Simulation summary

At the r2SCAN with spin–orbit coupling level, electrons in Ag3Cu3P2S8 (space group No. 1) shows a Seebeck coefficient α for a doping density of 1e+18/cm³ at 900 K of -521 uV/K, a Seebeck coefficient α for a doping density of 1e+19/cm³ at 900 K of -330 uV/K, a Seebeck coefficient α for a doping density of 1e+20/cm³ at 900 K of -179 uV/K and a Seebeck coefficient α for a doping density of 1e+21/cm³ at 900 K of -103 uV/K.

At the r2SCAN with spin–orbit coupling level, holes in sodalite-type Sr4Al6O12Te (remark: The holes are so heavy that they may hop rather than move in bands, which the calculation assumes) shows a Seebeck coefficient α for a doping density of 1e+18/cm³ at 900 K of 784 uV/K, a Seebeck coefficient α for a doping density of 1e+19/cm³ at 900 K of 586 uV/K, a Seebeck coefficient α for a doping density of 1e+20/cm³ at 900 K of 387 uV/K and a Seebeck coefficient α for a doping density of 1e+21/cm³ at 900 K of 180 uV/K.

At the hybrid DFT (HSE06) level, electrons in LiDyS2 (space group R-3m) shows a Seebeck coefficient α for a doping density of 1e+18/cm³ at 900 K of -653 uV/K, a Seebeck coefficient α for a doping density of 1e+19/cm³ at 900 K of -455 uV/K, a Seebeck coefficient α for a doping density of 1e+20/cm³ at 900 K of -261 uV/K and a Seebeck coefficient α for a doping density of 1e+21/cm³ at 900 K of -100 uV/K.

At the r2SCAN with spin–orbit coupling level, electrons in ordered Hg0.5Cd0.5O (space group No. 166) (remark: The undoped crystal's own electrons and holes change the coefficient by 10 μV/K or more up to 10¹⁸ per cm³ at 900 K, and the second set's often at heavier doping and lower temperature too. Those values hang on the gap, and on giving electrons and holes the same relaxation time. r2SCAN usually makes a gap too narrow. HSE06 gives these bands a gap of 1.96 eV) shows a Seebeck coefficient α for a doping density of 1e+18/cm³ at 900 K of -426 uV/K, a Seebeck coefficient α for a doping density of 1e+19/cm³ at 900 K of -312 uV/K and a Seebeck coefficient α for a doping density of 1e+20/cm³ at 900 K of -137 uV/K.

According to r2SCAN with spin–orbit coupling, holes in ordered MgSn0.5Ge0.5P2 (space group No. 82) has a Seebeck coefficient α for a doping density of 1e+18/cm³ at 900 K of 729 uV/K, a Seebeck coefficient α for a doping density of 1e+19/cm³ at 900 K of 531 uV/K, a Seebeck coefficient α for a doping density of 1e+20/cm³ at 900 K of 336 uV/K and a Seebeck coefficient α for a doping density of 1e+21/cm³ at 900 K of 160 uV/K.

At the HSE06 with spin–orbit coupling level, holes in GaAl2N3 (space group Cc) shows a Seebeck coefficient α for a doping density of 1e+18/cm³ at 900 K of 822 uV/K, a Seebeck coefficient α for a doping density of 1e+19/cm³ at 900 K of 624 uV/K, a Seebeck coefficient α for a doping density of 1e+20/cm³ at 900 K of 426 uV/K and a Seebeck coefficient α for a doping density of 1e+21/cm³ at 900 K of 230 uV/K.

At the HSE06 with spin–orbit coupling level, electrons in ordered Ag2Te0.75Se0.25 (space group No. 1) shows a Seebeck coefficient α for a doping density of 1e+18/cm³ at 900 K of -252 uV/K, a Seebeck coefficient α for a doping density of 1e+19/cm³ at 900 K of -238 uV/K and a Seebeck coefficient α for a doping density of 1e+20/cm³ at 900 K of -94 uV/K.

At the r2SCAN with spin–orbit coupling level, holes in LaPdSbO6 (space group No. 149) shows a Seebeck coefficient α for a doping density of 1e+18/cm³ at 900 K of 857 uV/K, a Seebeck coefficient α for a doping density of 1e+19/cm³ at 900 K of 658 uV/K, a Seebeck coefficient α for a doping density of 1e+20/cm³ at 900 K of 460 uV/K and a Seebeck coefficient α for a doping density of 1e+21/cm³ at 900 K of 262 uV/K.

At the r2SCAN with spin–orbit coupling level, electrons in Ti3O5(OH)2 (space group No. 12) shows a Seebeck coefficient α for a doping density of 1e+18/cm³ at 900 K of -777 uV/K, a Seebeck coefficient α for a doping density of 1e+19/cm³ at 900 K of -579 uV/K, a Seebeck coefficient α for a doping density of 1e+20/cm³ at 900 K of -381 uV/K and a Seebeck coefficient α for a doping density of 1e+21/cm³ at 900 K of -183 uV/K.

At the r2SCAN with spin–orbit coupling level, electrons in In3VO7 (space group No. 63) shows a Seebeck coefficient α for a doping density of 1e+18/cm³ at 900 K of -767 uV/K, a Seebeck coefficient α for a doping density of 1e+19/cm³ at 900 K of -568 uV/K, a Seebeck coefficient α for a doping density of 1e+20/cm³ at 900 K of -371 uV/K and a Seebeck coefficient α for a doping density of 1e+21/cm³ at 900 K of -184 uV/K.

At the r2SCAN with spin–orbit coupling level, holes in YRh3Si2 (space group Imma) (remark: The undoped crystal's own electrons and holes change the coefficient by 10 μV/K or more up to 10²¹ per cm³ at 300 K, up to 10²¹ at 600 K and up to 10²¹ at 900 K, and the second set's often at heavier doping and lower temperature too. Those values hang on the overlap, and on giving electrons and holes the same relaxation time) shows a Seebeck coefficient α for a doping density of 1e+18/cm³ at 900 K of 15 uV/K, a Seebeck coefficient α for a doping density of 1e+19/cm³ at 900 K of 15 uV/K, a Seebeck coefficient α for a doping density of 1e+20/cm³ at 900 K of 15 uV/K and a Seebeck coefficient α for a doping density of 1e+21/cm³ at 900 K of 20 uV/K.

At the r2SCAN with spin–orbit coupling level, holes in ordered Hg0.25Zn0.75Se (space group No. 31) shows a Seebeck coefficient α for a doping density of 1e+18/cm³ at 900 K of 648 uV/K, a Seebeck coefficient α for a doping density of 1e+19/cm³ at 900 K of 459 uV/K, a Seebeck coefficient α for a doping density of 1e+20/cm³ at 900 K of 270 uV/K and a Seebeck coefficient α for a doping density of 1e+21/cm³ at 900 K of 116 uV/K.

According to HSE06 with spin–orbit coupling, holes in Ba2Pt3O8 (space group No. 12) has a Seebeck coefficient α for a doping density of 1e+18/cm³ at 900 K of 729 uV/K, a Seebeck coefficient α for a doping density of 1e+19/cm³ at 900 K of 531 uV/K, a Seebeck coefficient α for a doping density of 1e+20/cm³ at 900 K of 333 uV/K and a Seebeck coefficient α for a doping density of 1e+21/cm³ at 900 K of 139 uV/K.

At the HSE06 with spin–orbit coupling level, electrons in ThAgPO (space group No. 129) shows a Seebeck coefficient α for a doping density of 1e+18/cm³ at 900 K of -93 uV/K, a Seebeck coefficient α for a doping density of 1e+19/cm³ at 900 K of -220 uV/K and a Seebeck coefficient α for a doping density of 1e+20/cm³ at 900 K of -105 uV/K.

According to r2SCAN with spin–orbit coupling, electrons in Sr3Ga2P4 (space group No. 15) has a Seebeck coefficient α for a doping density of 1e+18/cm³ at 900 K of -728 uV/K, a Seebeck coefficient α for a doping density of 1e+19/cm³ at 900 K of -531 uV/K, a Seebeck coefficient α for a doping density of 1e+20/cm³ at 900 K of -336 uV/K and a Seebeck coefficient α for a doping density of 1e+21/cm³ at 900 K of -157 uV/K.

According to r2SCAN with spin–orbit coupling, electrons in La2HfN2S2 (space group No. 139) (remark: The undoped crystal's own electrons and holes change the coefficient by 10 μV/K or more up to 10¹⁸ per cm³ at 900 K, and the second set's often at heavier doping and lower temperature too. Those values hang on the gap, and on giving electrons and holes the same relaxation time. r2SCAN usually makes a gap too narrow. HSE06 gives these bands a gap of 1.62 eV) has a Seebeck coefficient α for a doping density of 1e+18/cm³ at 900 K of -607 uV/K, a Seebeck coefficient α for a doping density of 1e+19/cm³ at 900 K of -438 uV/K, a Seebeck coefficient α for a doping density of 1e+20/cm³ at 900 K of -250 uV/K and a Seebeck coefficient α for a doping density of 1e+21/cm³ at 900 K of -115 uV/K.

According to r2SCAN with spin–orbit coupling, electrons in BaSb2Xe5F22 (space group No. 69) has a Seebeck coefficient α for a doping density of 1e+18/cm³ at 900 K of -671 uV/K, a Seebeck coefficient α for a doping density of 1e+19/cm³ at 900 K of -473 uV/K, a Seebeck coefficient α for a doping density of 1e+20/cm³ at 900 K of -276 uV/K and a Seebeck coefficient α for a doping density of 1e+21/cm³ at 900 K of -85 uV/K.

At the HSE06 with spin–orbit coupling level, electrons in ZrCoP (space group Pnma) shows a Seebeck coefficient α for a doping density of 1e+18/cm³ at 900 K of -29 uV/K, a Seebeck coefficient α for a doping density of 1e+19/cm³ at 900 K of -30 uV/K, a Seebeck coefficient α for a doping density of 1e+20/cm³ at 900 K of -35 uV/K and a Seebeck coefficient α for a doping density of 1e+21/cm³ at 900 K of -59 uV/K.

According to r2SCAN with spin–orbit coupling, electrons in Mg3Sn2O7 (space group No. 36) has a Seebeck coefficient α for a doping density of 1e+18/cm³ at 900 K of -495 uV/K, a Seebeck coefficient α for a doping density of 1e+19/cm³ at 900 K of -299 uV/K and a Seebeck coefficient α for a doping density of 1e+20/cm³ at 900 K of -126 uV/K.

According to HSE06 with spin–orbit coupling, holes in Sr2ScGaS5 (space group No. 36) has a Seebeck coefficient α for a doping density of 1e+18/cm³ at 900 K of 740 uV/K, a Seebeck coefficient α for a doping density of 1e+19/cm³ at 900 K of 542 uV/K, a Seebeck coefficient α for a doping density of 1e+20/cm³ at 900 K of 346 uV/K and a Seebeck coefficient α for a doping density of 1e+21/cm³ at 900 K of 167 uV/K.

According to r2SCAN with spin–orbit coupling, holes in Cu2CdGeTe2Se2 (space group No. 5) (remark: The undoped crystal's own electrons and holes change the coefficient by 10 μV/K or more up to 10¹⁸ per cm³ at 300 K, up to 10¹⁹ at 600 K and up to 10²⁰ at 900 K, and the second set's often at heavier doping and lower temperature too. Those values, of which some even have their sign reversed, hang on the gap, and on giving electrons and holes the same relaxation time. r2SCAN usually makes a gap too narrow. HSE06 gives these bands a gap of 0.69 eV) has a Seebeck coefficient α for a doping density of 1e+18/cm³ at 900 K of -87 uV/K, a Seebeck coefficient α for a doping density of 1e+19/cm³ at 900 K of -2 uV/K, a Seebeck coefficient α for a doping density of 1e+20/cm³ at 900 K of 235 uV/K and a Seebeck coefficient α for a doping density of 1e+21/cm³ at 900 K of 129 uV/K.

According to r2SCAN with spin–orbit coupling, electrons in 2H-CuScO2 (space group No. 194) has a Seebeck coefficient α for a doping density of 1e+18/cm³ at 900 K of -783 uV/K, a Seebeck coefficient α for a doping density of 1e+19/cm³ at 900 K of -585 uV/K, a Seebeck coefficient α for a doping density of 1e+20/cm³ at 900 K of -389 uV/K and a Seebeck coefficient α for a doping density of 1e+21/cm³ at 900 K of -204 uV/K.

At the r2SCAN with spin–orbit coupling level, holes in ordered GaSb0.75As0.25 (space group No. 121) (remark: The undoped crystal's own electrons and holes change the coefficient by 10 μV/K or more up to 10¹⁸ per cm³ at 600 K and up to 10¹⁹ at 900 K, and the second set's often at heavier doping and lower temperature too. Those values, of which some even have their sign reversed, hang on the gap, and on giving electrons and holes the same relaxation time. r2SCAN usually makes a gap too narrow. HSE06 gives these bands a gap of 0.73 eV) shows a Seebeck coefficient α for a doping density of 1e+18/cm³ at 900 K of -88 uV/K, a Seebeck coefficient α for a doping density of 1e+19/cm³ at 900 K of 259 uV/K, a Seebeck coefficient α for a doping density of 1e+20/cm³ at 900 K of 190 uV/K and a Seebeck coefficient α for a doping density of 1e+21/cm³ at 900 K of 80 uV/K.

At the r2SCAN with spin–orbit coupling level, electrons in Li3Ba2NbN4 (space group No. 15) shows a Seebeck coefficient α for a doping density of 1e+18/cm³ at 900 K of -782 uV/K, a Seebeck coefficient α for a doping density of 1e+19/cm³ at 900 K of -584 uV/K, a Seebeck coefficient α for a doping density of 1e+20/cm³ at 900 K of -385 uV/K and a Seebeck coefficient α for a doping density of 1e+21/cm³ at 900 K of -187 uV/K.